First-principles data

| Compound | Symmetry | Functional | Computed band gap [eV] |
|---|---|---|---|
| LaVS4 | I41/a | PBEsol0 | 2.24 |
| trigonal Na3RbK2Bi2 | P3m1 | PBEsol | 0.00 |